First-principles data

Compound  Space group  Case  Method  Remark  Surface energy [J/m2]  observed
LuAuGe(11-20) slab  P63mc  film thickness 8.9 Å  PET-OMat-S (machine-learned potential)  -  1.17  -
monoclinic ZrO2(100) slab  -  film thickness 10.1 Å  DFT (PBEsol)  -  1.60  ZrO2 (monoclinic, P21/c): mean surface energy = 2.9 J/m² (surface enthalpy, hydrated surface, averaged over facets, calorimetry on nanoparticles)
Ga2InN3(10-10) slab  P-3m1  film thickness 8.0 Å  r2SCAN meta-GGA  doubtful: it includes the strain energy of another functional's geometry  2.51  -
zinc-blende GaSb(110) slab  -  film thickness 4.4 Å  revPBE  doubtful: it includes the strain energy of another functional's geometry  0.28  -
SiO2(010) slab  Cc  film thickness 8.8 Å  DFT (PBE)  -  1.72  SiO2 (amorphous): mean surface energy = 0.259 J/m² (296 K, surface in air, HF solution calorimetry)
InBP2  R3m  (11-20) surface, 5.4 Å film  optB88-vdW  doubtful: it includes the strain energy of another functional's geometry  0.28  -
InAlO3(010) slab  Cc  film thickness 12.3 Å  PBEsol+D3(BJ)  doubtful: it includes the strain energy of another functional's geometry  1.46  -
ordered AlAs0.5Sb0.5(11-20) slab  R3m  film thickness 10.6 Å  DFT (PBEsol)  doubtful: it includes the strain energy of another functional's geometry  0.65  -
ordered Ta0.5Nb0.5C(100) slab  C2/m  film thickness 6.3 Å  DFT (PBE)  doubtful: it includes the strain energy of another functional's geometry  3.27  -
SrAg4As2(10-11) slab  R-3m  film thickness 7.9 Å  PET-MAD-S 1.6 (machine-learned potential)  -  1.01  -
Sr2ZrTiO6  I4/m  (100) surface, 11.4 Å film  DFT (PBE)  -  0.93  -
Ag(001) slab  Fm-3m  film thickness 8.3 Å  DFT (PBEsol)  doubtful: it includes the strain energy of another functional's geometry  1.09  Ag (Fm-3m): mean surface energy = 1.14 J/m² (crystal-vapour)
La2YLuO6(11-20) slab  P3m1  film thickness 7.6 Å  DFT (PBEsol)  doubtful: it includes the strain energy of another functional's geometry  1.12  -
In2GaAsP2(010) slab  Cc  film thickness 18.5 Å  r2SCAN meta-GGA  -  0.69  -
HfSiC2(11-20) slab  R3m  film thickness 6.6 Å  PET-OMAD-S (machine-learned potential)  -  1.57  -
beta-Sn3N4(0001) slab  P63/m  film thickness 8.6 Å  MACE-MPA-0 (machine-learned potential)  -  1.29  -